Calculations on the Sn(Zr)[0] defect in hexagonal hafnium zirconium tin nitride HfZrSnN (space group P-6m2) (32-atom cell, from the pure elements) with r2SCAN (remark: doubtful) yield a formation energy of 4.19 eV.
Calculations on monoclinic Sn2BiSbSe5 (space group Cm) with SevenNet-0 (machine-learned potential) yield a formation energy of -0.36 eV/atom.
With r2SCAN, we obtain for the P(As) defect in tetragonal copper tin arsenide Cu5SnAs (space group P4/mmm) (1 in 4) a substitution energy of -0.44 eV.
Calculations on a neutral La interstitial in MgLa2Ge2 (space group P4/mbm) (30-atom cell, from the pure elements) with PBEsol yield a formation energy of 2.30 eV.
Calculations on the (010) orthorhombic ordered Rb0.6Li0.4I surface (space group Immm) (6.1 Å film) with r2SCAN yield an electron affinity of 1.47 eV.
Calculations on HfWTi2O8 (space group Cmmm) with PBEsol yield a lowest optical phonon at the zone centre (negative if imaginary) of 92.47 cm⁻¹.
With OFR2, we obtain for rhombohedral MgAlInSnO6 (space group R3) an electron effective mass of 0.26 m_e.
With HSE06, we obtain for monoclinic V-Ir compound V9Ir (space group C2/m) (remark: doubtful: it includes the strain energy of another functional's geometry) a formation energy of -0.28 eV/atom.
Calculations on the Cd(i)[0] defect in monoclinic ordered Cd0.125Zn0.875S0.875Se0.125 (space group Pm) (32-atom cell, from the pure elements) with HSE06 (remark: doubtful: it includes the strain energy of another functional's geometry) yield a formation energy of 3.93 eV.
With RS-DDH, we obtain for monoclinic NaHClBr (space group Cm) a calculated widest gap near the Fermi level of 7.666 eV and a calculated gap between filled and empty levels of 7.666 eV.
With PET-OMat-S (machine-learned potential), we obtain for the (010) surface of BaNiF4 (space group Cmc21) (14.4 Å film) a surface energy of 0.30 J/m2.
With WC, we obtain for the Ca(Ba) defect in orthorhombic Ba-Au-Ag-Ga compound Ba2Au3AgGa4 (space group C222) (1 in 6) (remark: doubtful: it includes the strain energy of another functional's geometry) a substitution energy of 0.27 eV.
Calculations on the (10-11) rhombohedral nickel selenide Ni2Se3 surface (space group R-3c) (7.5 Å film) with PBEsol yield a density of states within about 0.2 eV of the Fermi level of 0.717 states/eV per atom.
Calculations on the La(Th) defect in C15 Mg2Th (1 in 8) with PBEsol yield a lattice constant a of 8.482 Å, a mean distance from the doped site to its 16 nearest neighbours of 3.579 Å and a change in volume per atom of 0.794 %.
With PET-OMat-S (machine-learned potential), we obtain for cubic Be6Mn8Si6O24SeS (space group P23) (remark: not the ground state) a shear modulus (Hill average) of 42.10 GPa, a Young's modulus (Hill average) of 112.2 GPa, a highest zone-centre vibration of the computed cell of 979.8 cm⁻¹, an energy of mixing from Be3Mn4Si3O12S and Be3Mn4Si3O12Se in the P-43n structure of 0.655 meV/atom, a Poisson's ratio (Hill average) of 0.332 and a longitudinal speed of sound in a polycrystal of 7.212 km/s.
Calculations on the P(Se) defect in cubic neptunium selenide Np3Se4 (space group I-43d) (12.5% P) with MGGAC yield a density of states within about 0.4 eV of the Fermi level of 0.384 states/eV per atom, a spin polarisation near the Fermi level of 44.95 %, a net spin moment of the cell of 24.88 μB and a largest spin moment on one atom of 3.992 μB.